Simulation summary

formula  space group  system  method  remark  result
freestanding (011)-oriented HfO$_{2}$ thin film 8 cation layers thick, cut from the ferroelectric orthorhombic Pca2_1 phase  -  P ∥ c, 2 H$_{2}$O(ads) per face and 1 H⁺ transferred (+ face → − face) per 37 Å² cell  r2SCAN+rVV10  not checked against measurements  ECoN in cation layer 1 (numbered from the positive face of the polarization) 5.6; ECoN in cation layer 2 (numbered from the positive face of the polarization) 6.9; ECoN in cation layer 3 (numbered from the positive face of the polarization) 6.8; ECoN in cation layer 4 (numbered from the positive face of the polarization) 6.8; ECoN in cation layer 5 (numbered from the positive face of the polarization) 6.8; ECoN in cation layer 6 (numbered from the positive face of the polarization) 6.8
reactant complex of the gas-phase reaction Al(CH3CH(CH3)O)(CH3)2 + Si(OH)(OSiH3)3 → Al(OSi(OSiH3)3)(CH3)2 + CH3CH(CH3)OH  -  singlet; second reactant: a molecular model of a lone silanol; surface modeled: silica  ωB97M-V//ωB97X-D3(BJ)  not checked against measurements  H − H(separated reactants) at 298 K -99.3 kJ mol⁻¹
Si$_{0.5}$Ge$_{0.5}$(100)(2×1) with one H per dimer atom  -  etch step (*Ge)2GeF2 + HF(g) + H2O(g) → (*Ge)GeF3 + *GeH + H2O(g) (HF breaking the Ge-Ge back bond, with H2O as the proton's relay; once the site has reacted with 1 HF), surface unit cell of 1.22 nm²  transition-state theory on rev-vdW-DF2//r2SCAN+rVV10  r2SCAN+rVV10 missed its lab check on barriers; one random arrangement of the alloy  log10 of the kinetic constant in s⁻¹ for the adsorbed molecule passing over the barrier at 25 °C -14.0; log10 of the kinetic constant in s⁻¹ for the adsorbed molecule passing over the barrier at 250 °C -2.8; log10 of the kinetic constant in s⁻¹ for the adsorbed molecule passing over the barrier at 600 °C 3.1
amorphous Ga$_{2}$O$_{3}$ with one O atom replaced by N  -  in place of an O atom that had three Ga nearest neighbors at 1.83, 1.93 and 1.95 Å  HISS  a learned potential made the glass; not checked against measurements, and a related check on crystals missed; a single hole may be bound too weakly; one site in one model  correlation energy U -0.18 eV
elementary step CH$_{2}$C(C)C(CH$_{2}$)CH$_{2}$* + * → CH$_{2}$C(C)C(CH)CH$_{2}$* + H* on Ru(10$\bar{1}$5)  -  -  harmonic transition-state theory on RPBE//rev-vdW-DF2  -  log10(k$_{f}$/s⁻¹) at 200 °C 2.0; log10(k$_{f}$/s⁻¹) at 300 °C 3.9; log10(k$_{f}$/s⁻¹) at 400 °C 5.3; log10 of the reverse rate constant in s⁻¹ at 300 °C, per site at unit coverages 2.4
InGaZnO$_{4}$ quenched into the amorphous state at 270 K ps⁻¹  -  O atom (bonded to 1 Ga and 2 Zn; 3.60 Å from the defect) at an O vacancy (charge +2; the missing O was bonded to 1 In, 1 Ga and 2 Zn; nearest metals Ga at 2.2 Å, In at 2.4 Å, Zn at 2.7 Å, Zn at 2.9 Å and Ga at 3.3 Å)  DFT (r2SCAN)  such values missed their lab check; a learned potential made the glass  electric quadrupole coupling constant C_Q of the O-17 nucleus 5.15 MHz; asymmetry η$_{Q}$ of the quadrupole coupling tensor 0.10
LaF$_{3}$(0001) facet  -  ligand transfer F* + SiCl4 → Cl* + SiFCl3, which hands Cl to a top La atom (originally bonded to 9 F; already with 2 Cl in place of as many F), surface unit cell of 1.33 nm²  rev-vdW-DF2//r2SCAN+rVV10  r2SCAN+rVV10 missed its lab check on barriers; a higher saddle may lie on the way; other bonds change too  activation barrier relative to the adsorbed state 0.70 eV; relative energy of the transition state, with the separated reactants as zero 0.19 eV; reverse reaction barrier with the products still adsorbed 1.19 eV; max_(i<j) (E$_{j}$ − E$_{i}$) along the reaction path, including desorption 0.70 eV
monolayer H-terminated Si(110) (one H per top Si atom) after adsorbing 3.2 HCl molecules per nm²  -  surface unit cell of 1.25 nm²  r2SCAN+rVV10  a rebuilt layer, which a real surface needn't reach; this method missed its lab check on level shifts  HOMO level of the slab's upper half relative to vacuum -5.33 eV; vacuum-referenced CBM projected on the upper half of the slab -4.01 eV
free pair of neutral carbon and iodine atoms  -  different orbitals for different spins, lowest state found  scalar-relativistic r2SCAN  -  number of excess majority-spin electrons at a distance of 1.8 Å 1; number of excess majority-spin electrons at a distance of 2 Å 1
polar orthorhombic (Pca21) ZrO2 with Sn on 6.25% of the cation sites and uncompensated vacancies on 1.56% of the O sites  -  stress-free, one quasi-random Zr30Sn2O63 cell, uniform polarization reversal through the tetragonal structure  r2SCAN+rVV10  -  cell volume per cation at the saddle point 34.09 Å³; theoretical electronic band gap (at the transition state) 2.96 eV
gaseous Si(CH2SiMe3)F3  -  name: trifluoro(trimethylsilylmethyl)silane  ωB97X-D3(BJ)  -  Hirshfeld charge at the Si center 0.57 e; Hirshfeld charge on the trimethylsilylmethyl ligand 0.00 e; net charge on each F atom from Hirshfeld population analysis -0.20 e
gaseous ZrCp(NMe2)2  -  name: (cyclopentadienyl)bis(dimethylamido)zirconium  ωB97X-D3(BJ)  -  θ(N–Zr–N) 117 degrees
dissociative (e,2e) reaction of gas-phase MoOBr$_{3}$ leading to neutral MoBr$_{3}$ and the O⁺ ion  -  -  CCSD(T)//ωB97X-D3(BJ)  not checked against measurements; some of this molecule's thresholds have a large triples correction  thermochemical threshold at 0 K 19.71 eV
the reaction NH3* + F* → NH2* + HF* on N-terminated ε-TaN(10-11)  -  -  rev-vdW-DF2  the saddle has no imaginary mode on a rigid slab; a reactant or product has no intact minimum  r(N···H) of the scissile bond in the transition structure 1.75 Å; d(H–F) at the transition state for the incipient bond 0.97 Å; q$_{ads}$(TS), net Bader charge -0.64 e; ZPE correction to the forward barrier -0.08 eV
Rh  Fm$\bar{3}$m  randomly distributed N interstitials, N$_{defects}$/N$_{sites}$ = 2.9/100  LDA on PBEsol geometries  -  Fermi-level DOS per atom 1.3 states/(eV atom)
first transition state in the aqueous cleavage of the Si-As bond of Si(OH)3-AsH2 (a cluster model of arsenic-doped silicon) by F⁻  -  3 further explicit waters, etchant at 1 mol/L, associative path; at this point: Si-F forms  ωB97M-V/SMD//B3LYP-D4  -  Wiberg bond index of the Si–As bond to the leaving group 0.86; IAO atomic charge at the Si centre 1.61 e; IAO atomic charge on the departing As atom -0.17 e; Wiberg index of the developing Si···F bond 0.21